Task: estimate the r2SCAN result for Co4 Si1 [P-1, no. 2].
Answer: bulk modulus 214 GPa

Task: estimate the r2SCAN result for the (311) surface plane of CuAl2O4 spinel.
Answer: adsorption energy of whole H2 in r2SCAN -0.23 eV